Calculated properties

Compound  Space group  System  Method  Remark  Result
iridium monosilicide  #62  nickel diffusing by the vacancy mechanism, substitutional on the Ir site, paired with an Ir vacancy, b < a < c setting  PBEsol on r2SCAN geometries  not checked against measurements  solute–vacancy binding energy (positive = attractive) 0.03 eV
(110) surface of germanium with every outermost atom terminated by a single hydrogen atom  -  etch step (*Ge)(*GeH)2GeH + CF2(g) → (*Ge)(*GeH)GeH-CF2-*GeH (CF2 inserting into the Ge-Ge chain bond), simulation box with 1.36 nm² in-plane area  r2SCAN+rVV10  -  change Δp in the outward component of the cell's electric dipole moment from the starting surface to the activated complex -0.02 e Å; charge q on the reacting C at the TS geometry by Hirshfeld partitioning 0.11 e; Δμ_z per cell (surface with adsorbed products − initial surface, z pointing out of the surface) -0.25 e Å
amorphous Ga-Zn-O with Ga:Zn = 5:1  -  Zn atom (bonded to 4 O; 3.93 Å from the defect) at an O vacancy (charge 0; the missing O was bonded to 3 Ga; nearest metals Ga at 1.5 Å, Ga at 1.6 Å, Ga at 2.1 Å, Ga at 3.6 Å and Ga at 3.7 Å)  r²SCAN  not checked against measurements; a learned potential made the glass; with the core hole its sign may differ  initial-state ΔBE(Zn 1s) vs. the Zn mean in the defect-free film 0.41 eV; initial-state ΔBE(Zn 1s) vs. the same atom without the defect 0.03 eV
clean GaAs (110) facet  -  reaction Al (adatom) + Ga (top layer) → Al (top layer) + Ga (adatom) (an adatom's exchange into the top layer), slab model with a 1.35 nm² lateral cell  HSE06-D3(BJ)//r2SCAN+rVV10  not checked against measurements  barrier of the reverse reaction, largest rise from a local minimum to a saddle point 1.58 eV